Simulation summary

At the r2SCAN level, Mn₁₂Ge₂SnSi in Fm-3 shows a formation energy of 0.0 eV/atom.
According to PET-OMAD-S (machine-learned potential), YMoN₃ (yttrium molybdenum nitride) in Ama2 has a formation energy of -1.0 eV/atom.
According to SevenNet-l3i5+D3(BJ) (machine-learned potential), a sheet of GaBNP in C2/m (thickness 1 layer) has a formation energy of -0.2 eV/atom.
At the r2SCAN+rVV10+SOC level, the Rh-Pt compound RhPt₄ in R-3m (remark: doubtful: it includes the strain energy of another functional's geometry) shows a formation energy of 0.0 eV/atom.
At the r2SCAN level, Mo₂S₂SeTe in Pm (remark: doubtful: it includes the strain energy of another functional's geometry) shows a formation energy of -0.7 eV/atom.
According to rev-vdW-DF2, a sheet of WReS₂Se₂ in Cm (thickness 1 layer) has a formation energy of -0.4 eV/atom.
According to LAK, Ca₂Pd₃Al₄Ge (calcium palladium aluminum germanide) in P-4m2 has a formation energy of -0.6 eV/atom.
According to r2SCAN, the V-Sn compound VSn in P6/mmm has a formation energy of -0.1 eV/atom.
At the r2SCAN level, the Rh-Ni-Al compound Rh₂NiAl₄ in R-3m shows a formation energy of -0.9 eV/atom.
According to PBEsol, Ba₂CuO₃ (barium copper oxide) in Immm has a formation energy of -2.0 eV/atom.
According to LAK, the Hf-Zr-Al compound Hf₄ZrAl in P-6 (remark: doubtful: it includes the strain energy of another functional's geometry) has a formation energy of -0.1 eV/atom.
According to r2SCAN, V₃Cr₅C₄O₄ in Cm (remark: doubtful) has a formation energy of -1.1 eV/atom.